According to MACE-MPA-0 (machine-learned potential), Ag₂CaPbBr₆ (#146) has a heat of formation of -1.17 eV per atom.
Experiment gives Ta2O5 (phase not stated) a formation enthalpy of -488.8 kcal/mol (298 K, combustion calorimetry). At the SevenNet-l3i5+D3(BJ) (machine-learned potential) level, B-Ta₂O₅ shows a heat of formation of -2.84 eV per atom.
At the HSE06 hybrid DFT level, Sc₂HfZn (#123) shows a heat of formation of -0.18 eV per atom.
At the DFT-LDA level, YScGa₂ (#38) shows a heat of formation of -0.68 eV per atom.
At the DFT (PBEsol) level, Nb₁₀CoIr (#12) shows a heat of formation of -0.13 eV per atom.
At the rev-vdW-DF2 level, K₂PbBiSb (#46) shows a heat of formation of -0.21 eV per atom.
According to r2SCAN meta-GGA, BaSbBiO₆ (#149) has a heat of formation of -1.78 eV per atom.
At the SOGGA11 level, IrNiCuAl (F-43m) shows a heat of formation of -0.41 eV per atom.
At the PET-MAD-S 1.6 (machine-learned potential) level, Ag₂SnSSe₂ (#36) shows a heat of formation of -0.29 eV per atom.
At the PET-MAD-S 1.6+D3(BJ) (machine-learned potential) level, NaIH₆ (#166) (remark: doubtful: it relaxed to a cell whose proportions differ from the given one's by over 8%) shows a heat of formation of 0.81 eV per atom.
At the HSE06+D3(BJ) level, As₂Sb₂S₃ (#166) shows a heat of formation of -0.02 eV per atom.
At the RPA@r²SCAN level, PtAlSn (F-43m) shows a heat of formation of -0.71 eV per atom.
According to r2SCAN meta-GGA, Sc₂BiSbO₈ (#65) has a heat of formation of -2.39 eV per atom.
According to r2SCAN meta-GGA, Ba2CaRuSe6 (I4/m) has a heat of formation of -1.32 eV per atom.
At the MACE-MPA-0 (machine-learned potential) level, Ti₂GaC (#160) shows a heat of formation of -0.77 eV per atom.
According to HSE06 hybrid DFT, Sr₂Pd (#139) has a heat of formation of -0.45 eV per atom.
At the HSE06 hybrid DFT level, MgIr2Al3 (P4/mmm) (remark: doubtful: it includes the strain energy of another functional's geometry) shows a heat of formation of -0.74 eV per atom.
When MgO (Fm-3m) is measured, the formation enthalpy is -601.6 kJ/mol (298 K, microcrystal). According to r2SCAN meta-GGA, MgO (#160) has a heat of formation of -2.85 eV per atom.
According to MS-B86bl, ZrPt5 (Cmmm) (remark: doubtful: it includes the strain energy of another functional's geometry) has a heat of formation of -0.73 eV per atom.
According to DFT (PBEsol), K₄InI₅ (#87) has a heat of formation of -1.41 eV per atom.
At the PET-MAD-S 1.6 (machine-learned potential) level, MgHg3Ir2Cu6 (R3m) shows a heat of formation of 0.06 eV per atom.
At the DFT (PBEsol) level, HfTeH2 (R3m) shows a heat of formation of -0.60 eV per atom.
According to vdW-DF-cx, AlB₆N₄P₃ (#160) (remark: doubtful: it includes the strain energy of another functional's geometry) has a heat of formation of -0.54 eV per atom.
At the TM level, Ti₂PdAu (#225) shows a heat of formation of -0.33 eV per atom.